First-principles data

crystal & space group & system & method & surface energy σ [J m-2] \\
\hline
KNaMoO2F4 & P4/nmm & (112) surface & r2SCAN+rVV10 & 0.24 \\